Calculated properties

- pristine Ru(0001), surface Ru atom (bonded to 9 Ru, and to Zn of the adsorbate; level with the adsorbate-free surface's top heavy atom; one of 3 alike) beside the adsorbed product of the step ZnEt* → Zn* + Et* (earlier: ZnEt2 dissociates at its bond to Et), adsorption density 0.99 nm⁻²: PBEsol ΔSCF on r²SCAN+rVV10 geometries (remark: its lab check passed, but had no case like this; the product may have lower forms) BE(Ru 3d5/2) relative to the Fermi edge with single-line experimental calibration 279.62 eV, Ru 3d5/2 relative binding energy (substrate line set to zero) -0.38 eV
- bare RuAl (110) substrate, surface Ru atom (bonded to 6 Al and 4 Ru, and to O and Si of the adsorbate; 0.2 Å above the adsorbate-free surface's top heavy atom) beside reacted Si(OEt)4 (split into C6H15O3Si (on Al and Ru) and C2H5O (on Al and Ru)), adsorption density 1.00 nm⁻²: r²SCAN ΔSCF on r²SCAN+rVV10 geometries (remark: its lab check passed, but had no case like this; its calibration, in a metal, may not carry over; other products may be lower) BE(Ru 3d5/2) relative to the Fermi edge with single-line experimental calibration 279.01 eV